Simulation summary

Compound & Space group & Case & Theory & Remark & Result \\
\hline
Pt(111) with adsorbed SiH$_{2}$F & - & - & r2SCAN+rVV10//rev-vdW-DF2 & the same calculation in rev-vdW-DF2 missed its lab check & formation energy taking HF(g), SiH$_{4}$(g) and H$_{2}$(g) as reference states -2.70 eV \\
breaking of the Sc-O bond in a cluster model of Sc$_{2}$O$_{3}$, ScF$_{2}$(H$_{2}$O)-OSc(OH)$_{2}$(H$_{2}$O), on reaction with OH⁻ in the aqueous phase & - & reactants plus 3 explicit H2O, etchant conc. 1 M, hydrolysis route & ωB97M-V/C-PCM//B3LYP-D4 & this method missed its lab check; includes the metal's uptake of water; the metal may hold too few waters; forms with a further bridge, which can be much lower, were left out & relative free energy of the transition state with respect to the separated reactants, Sc-O scission and H transfer at 25 °C -109.5 kJ mol⁻¹; Gibbs free energy of the product complex relative to the separated reactants at 25 °C -125.5 kJ mol⁻¹ \\
Ti & No. 194 & isolated 0.23 nm thick (0001) slab, 1-atomic-layer slab & PBEsol on rescaled r2SCAN geometries & not checked against measurements & formation energy per atom relative to the parent bulk crystal at 0 K 2.191 eV per atom; excess energy per unit nominal surface area at 0 K 2.41 J/m2 \\
bare cubic TaN(100), distorted & - & surface Ta atom (bonded to 5 N, and to Cl of the adsorbate; 0.6 Å below the adsorbate-free surface's top heavy atom; one of 3 alike) beside intact adsorbed SiCl4, coverage 0.65 per nm² & RPBE ΔSCF on r2SCAN+rVV10 geometries & its lab check passed, but had no case like this; the thin slab distorts; the surface is metastable, as it has a lower form; partly dissociated, with a bond stretched by over 18%; the slab is probably too thin, so it may be 0.4 eV off; its calibration, in a metal, may not carry over; at best metastable, as a reacted form is lower & binding energy of the Ta 4f7/2 photoemission line (zero at the Fermi level, calibrated using one measured line) 23.76 eV \\
aqueous-phase deprotonation reaction [Cr(C$_{6}$H$_{5}$O$_{2}$)(H$_{2}$O)$_{4}$]²⁺ → [Cr(C$_{6}$H$_{4}$O$_{2}$)(H$_{2}$O)$_{4}$]⁺ + H⁺ & - & ligand, in any protonation state: catecholate & ωB97M-V/SMD//B3LYP-D4 with no outer waters and a literature proton hydration energy & this method missed its lab check; the method's mean absolute error on like measurements is 4.1 log units & −log₁₀ K$_{a}$ (T = 25 °C) -6.9; standard reaction free energy ΔG° at 25 °C -39.6 kJ mol⁻¹ \\
diamond-cubic Ge & - & Ce at a substitutional site & DFT (r2SCAN) & - & cerium Bader net charge at a total defect charge of +1 1.46 e; cerium Bader net charge at a total defect charge of -1 1.47 e \\
unsupported 6-cation-layer (001) slab cleaved from ferroelectric o-ZrO$_{2}$ (Pca21) & - & polar axis [001], 2 × (O → NH) per side per 27 Å², surfaces named by the polarization before relaxation & r2SCAN+rVV10 & not checked against measurements; the film left that phase as it relaxed, and what it became depends on the search; sensitive to the arrangement of H; the k-mesh can miss a band edge & electron affinity of the positive polar surface 1.52 eV; E$_{vac}$ − E$_{CBM}$ at the negative polar face 1.52 eV \\
F-covered bixbyite Y$_{2}$O$_{3}$(111) with 3.1 F atoms per nm² & - & reaction Y* + 3 F* + 2 SiI4(g) → Y vacancy + YFI2(g) + 2 SiFI3(g) at a top Y atom (originally bonded to 3 O and 3 F), cell area 1.94 nm² & ωB97M-V//r2SCAN+rVV10 & r2SCAN+rVV10 missed its lab check on which materials etch & overall reaction energy per removed atom 7.98 eV \\
a-HfO$_{2}$ on a-SiO$_{2}$ & - & Hf atom (bonded to 7 O at 1.96 to 2.40 Å; bonded to the added O; 0.1 Å into the amorphous SiO2 from the interface) at interstitial O (charge -2; 1.4 Å into the amorphous SiO2 from the interface) in a stack & r2SCAN ΔSCF on HSE06 geometries & atoms' shifts narrowly missed their lab check; one small model of the interface; includes a wider rearrangement of the stack; the frozen core made Hf's shifts 21% too large in test molecules; includes this model's interface dipole & ΔBE(Hf 4f) vs. the interior mean of defect-free amorphous HfO$_{2}$ 0.12 eV \\
reaction Ir(acac)(CO)2* → Ir(CH3C(O)CC(CH3)O)(CO)2* + H* on Ir(211) precovered with 1.6 acac per nm² & - & 1.82 nm² cell, acac: acetylacetonate & harmonic transition-state theory on RPBE//rev-vdW-DF2 & the layer rearranges into a higher form than its reference, and a lower one may exist; the layer has a lower arrangement that the search missed; the search may have missed a lower arrangement of the layer; may be too fast, as any rise to the separated fragments isn't counted & decadic logarithm of the forward rate coefficient in s⁻¹ at 200 °C 13.0; decadic logarithm of the forward rate coefficient in s⁻¹ at 300 °C 13.1; decadic logarithm of the forward rate coefficient in s⁻¹ at 400 °C 13.1 \\
iridium silicide IrSi & No. 62 & Hf at the Si position ($\mathrm{Hf_{Si}}$) & RPBE on r2SCAN geometries & not checked against measurements & dissolution energy of Hf with elemental bulk Hf and Si as reference states 0.62 eV \\
polar o-HfO$_{2}$ co-doped on the cation sublattice with Mg (3.12%) and Ta (6.25%) & - & fully relaxed at zero stress, one Hf$_{29}$Ta$_{2}$MgO$_{64}$ special quasirandom structure, uniform switching path that exchanges the polar and spacer layers & DFT (PBEsol) & not checked against measurements & ferroelectric switching barrier 77.9 meV per formula unit; energy of the switched state referenced to the as-built state, dopants staying on the same sites -1.2 meV per formula unit; ferroelectric polarization P$_{s}$ along c, half of the total reversal 2P_s 54.2 μC/cm2 \\
AlCl3F* → AlCl2F* + Cl* on Al/Ru-terminated RuAl(110) & - & - & optB88-vdW//rev-vdW-DF2 & this method puts whole depositions too far uphill & reaction energy with each species adsorbed separately -0.28 eV \\
silicon dangling bond with three silicon neighbors after sulfur addition, close to the interface of HfO$_{2}$ with Si(001) & - & in the silicon, 0.6 Å away from interface 1 with HfO$_{2}$, top (001) face & HISS & one site in one model; one charge is only metastable; a lower structure may be missing; the passivant also bonds to other atoms; the defect moves or rebonds away from this site; a nearby site is lower; a lower state of another sort isn't counted; includes a wider rearrangement of the stack; the same calculation in HSE06 missed its lab check & energy of the +1/0 charge transition level above the valence-band maximum of silicon -0.27 eV \\
the reaction Ni(tmeda)Cl2* + SiH3* → Ni(tmeda)Cl* + SiH3Cl* on Ni/Si-terminated NiSi(010) (axes b < a < c) & - & tmeda: tetramethylethylenediamine & harmonic transition-state theory on rev-vdW-DF2 & this method missed its lab check on barriers; a pose with a barely broken bond is lower; the path may rise further; only an estimate, as no saddle converged & log10 k$_{fwd}$ (s⁻¹ per site, unit coverages) at 200 °C 9.5; log10 k$_{fwd}$ (s⁻¹ per site, unit coverages) at 300 °C 10.0; log10 k$_{fwd}$ (s⁻¹ per site, unit coverages) at 400 °C 10.3 \\
(100)-oriented Si$_{0.5}$Ge$_{0.5}$ with a 2×1 surface whose dimer atoms each carry one H & - & etch step (*Ge)(*Si)Ge(OH)2 + H2O(g) + H2O(g) → (*Si)Ge(OH)3 + *GeH + H2O(g) (H2O breaking the Ge-Ge back bond, with a second H2O as the proton's relay; once the site has reacted with 1 H2O), at the Ge whose 2.44 Å bond ruptures, initially bound to O at 1.79 and 1.80 Å, Si at 2.40 Å and Ge at 2.44 Å, lateral cell area 1.22 nm² & r2SCAN+rVV10 & its k-points omit Γ, so the gap may be too wide; one random arrangement of the alloy & energy of the highest occupied state of the initial slab, referenced to vacuum -5.06 eV; vacuum-referenced lowest unoccupied eigenvalue of the slab prior to the step -3.37 eV; slab HOMO energy vs. vacuum after reaction, with any gas-phase product removed -5.04 eV \\
near-interface O vacancy in HfO$_{2}$/Ge(001) & - & 0.4 Å into the amorphous HfO2 from interface 1, the upper (001) face of Ge against HfO2, at a site bonded to 2 Ge + 1 Hf, Fermi level at the VBM of Ge, against O2 molecules & DFT (r2SCAN) & one site in one model; a nearby site is lower; a lower state of another sort isn't counted; includes a wider rearrangement of the stack; a lower structure may be missing; a broken-symmetry spin state; not checked against measurements & E$_{f}$ (q = +2) 3.95 eV \\
Ag_4 on single-layer MoSe$_{2}$ & - & lowest-energy 2D structure, lying flat & r2SCAN+rVV10 & - & shortest Ag-Ag distance in the cluster 2.63 Å; shortest distance to a surface Se atom 2.70 Å; Q$_{Bader}$ of the cluster 0.28 e; cluster net spin magnetic moment from Hirshfeld analysis 0.0 Bohr magnetons; adhesion energy of the cluster to the support, without cluster relaxation energy (positive = attractive) 1.64 eV \\
reaction AlCl2* + NiCl2* → AlCl3* + NiCl* on the Al-terminated NiAl(100) surface & - & - & rev-vdW-DF2 & this method puts whole depositions too far uphill & reaction energy with each species adsorbed separately -0.14 eV \\
α-cristobalite SiO2(101) with 4.9 single silanols per nm² & - & band of the rock of CH3 bonded to N (mixed with the antisymmetric deformation of CH3 bonded to N; the highest in wavenumber of 3 such; 3 modes per cell) at the reacting site after the step O-H* + HfCp(NMe2)3 → O-Hf(NMe2)3* + CpH, 1.6 nm² cell & DFT (PBEsol) & such values missed their lab check in r2SCAN+rVV10; the product may have lower forms & intensity-weighted average harmonic wavenumber 1225 cm^-1 \\
isolated Ir atom on bare Si(100) with tilted surface dimers in p(2×2) order & - & including reactions with the surface & rev-vdW-DF2 & the same calculation in r2SCAN+rVV10 missed its lab check; it reacts with the surface, and a lower structure may well be missing & binding energy relative to the free atom (positive = bound) 7.44 eV \\
As$_{2}$Se$_{3}$ glass & - & reaction Se-Se + H2 → Se-H + H-Se of one molecule with one Se-Se bond, one bond chosen as typical (2.37 Å), attacked Se coordinated by 1 Se and 1 As, leaving Se by 1 Se and 1 As, angle to the bond 101° & rev-vdW-DF2 on r2SCAN+rVV10 geometries & the same calculation in r2SCAN+rVV10 missed its lab check on reaction energies; a learned potential made the glass & reaction energy ΔE referenced to the isolated molecule and the bare glass, negative if favorable 0.20 eV \\
cubic GaAs & - & complex formed by Si at the As position and Si at the Ga position ($\mathrm{Si_{As}}$–$\mathrm{Si_{Ga}}$), charge state 0 & DFT (r2SCAN) & such values missed their lab check, which had only other elements; one k-point can split like atoms by about 0.3 eV & initial-state chemical shift of the Ga 2p binding energy with respect to the defect-free host, averaged over 3 atoms located 3.0 Å from the center of the defect -0.38 eV; initial-state chemical shift of the Ga 2p binding energy with respect to the defect-free host, averaged over 6 atoms located 4.2 Å from the center of the defect 0.09 eV; Ga 2p initial-state CLS (binding-energy scale, perfect-crystal reference) of one atom at a distance of 5.0 Å from the defect centre 0.11 eV; Ga 2p initial-state CLS (binding-energy scale, perfect-crystal reference) of one atom at a distance of 5.1 Å from the defect centre 0.11 eV \\
short-circuited Mo(110)/Pca2_1-Hf$_{0.5}$Zr$_{0.5}$O$_{2}$(001)/Mo(110) heterostructure & - & 8 cation planes thick, ordered alloy, bcc Mo strained to fit the film, abrupt single-domain model, polarization counted from cubic fluorite, with 1/2 O removed and 1/2 N added for each outermost cation at its top interface, polarized toward the top interface & PBEsol on r2SCAN+rVV10 geometries & not checked against measurements & out-of-plane electric field in the film (negative when opposite to the polarization) -0.6 MV/cm \\